First-principles data

Formula  Space group  Theory  Minimum direct gap minus fundamental gap from HSE06 with spin-orbit coupling [eV]  HSE06 energy gap without minus with spin-orbit interaction [eV]
alpha-GeTe  -  HSE06 with spin-orbit coupling  0.29  0.13
Bi2Mg2Ca  P-3m1  HSE06 with spin-orbit coupling  0.00  0.61
ZrCuPS  P3m1  HSE06 with spin-orbit coupling  0.50  0.01
ordered Hf0.75Zr0.25O2  I-42m  HSE06 with spin-orbit coupling  0.04  0.00
Cd2MgP2  P-3m1  HSE06 with spin-orbit coupling  0.28  0.00
2H-WTe2  P63/mmc  HSE06 with spin-orbit coupling  0.04  0.27
TiRb2As2  Ibam  HSE06 with spin-orbit coupling  0.00  0.00
ZnSe  P4/nmm  HSE06 with spin-orbit coupling  0.00  0.15
Cs4MgBi2  P21/c  HSE06 with spin-orbit coupling  0.00  0.33
ordered Sn0.5Ge0.5Te  P6_3mc  HSE06 with spin-orbit coupling  0.61  0.18
TeSe3  P3_121  HSE06 with spin-orbit coupling  0.08  0.05
NiRb2As2  Cmcm  HSE06 with spin-orbit coupling  0.04  0.00
Cd2MgAs2  P-3m1  HSE06 with spin-orbit coupling  0.03  0.04
HfSeS  P3m1  HSE06 with spin-orbit coupling  0.94  0.15
HgMo3Se6  C2/m  HSE06 with spin-orbit coupling  0.12  0.01
Be5La4B11O27F  P1  HSE06 with spin-orbit coupling  0.06  -0.01
GaI  Cmcm  HSE06 with spin-orbit coupling  0.00  0.10
CuTeBr  P4122  HSE06 with spin-orbit coupling  0.05  0.20
SnTe  P6_3mc  HSE06 with spin-orbit coupling  0.15  0.31
Mg2PbAs2  Pnma  HSE06 with spin-orbit coupling  0.10  0.15
Be3La2B6O15  Cc  HSE06 with spin-orbit coupling  0.08  -0.01
YAl3B3O12H3  Cc  HSE06 with spin-orbit coupling  0.00  0.00
2H-MoTe2  P63/mmc  HSE06 with spin-orbit coupling  0.09  0.05
Be2LaB3O8  Cc  HSE06 with spin-orbit coupling  0.01  -0.01
CdCuAgSiTe4  I-4  HSE06 with spin-orbit coupling  0.00  0.23
Bi2MgK4  R-3m  HSE06 with spin-orbit coupling  0.01  0.40